Calculated properties

Formula	System	Functional	Remark	Minimum adsorbate–surface Mo–Si distance [angstrom]	Shortest Mo-Mo bond length at the adsorbate/surface interface [angstrom]	Longest Mo–C bond in the adsorbed species [angstrom]	r<sub>max</sub>(C–C), adsorbate-internal bonds [angstrom]
Mo(C<sub>6</sub>H<sub>6</sub>)* on Si-terminated tetragonal MoSi<sub>2</sub>(112) precovered with 9.7 Si*/nm²	1.24 nm² cell	rev-vdW-DF2	the surface itself rearranges; the layer rearranges into a lower form than its reference; the layer has a lower arrangement that the search missed	2.45	3.41	2.39	1.44